## Ba2Au2AsSb [No. 187]
MACE-MPA-0 (machine-learned potential) results
ΔEf: -0.92 eV atom⁻¹

## BiTaO4 [No. 36]
SevenNet-l3i5 (machine-learned potential) results
ΔEf: -2.24 eV atom⁻¹